DFT results

Task: estimate the DFT-HSE06 result for AlBiO3 (Pcca, orthorhombic).
Answer: calculated energy gap 3.50 eV

Task: estimate the HSE06 with spin-orbit coupling result for Mg4CaSe4S (I4/m, tetragonal).
Answer: calculated energy gap 3.01 eV

Task: estimate the DFT-HSE06 result for Cu3Gd11CeSrO24 (P-1, triclinic).
Answer: calculated energy gap 2.16 eV

Task: estimate the DFT-HSE06 result for Sr26Zn12HfO40 (Cm).
Answer: calculated energy gap 2.64 eV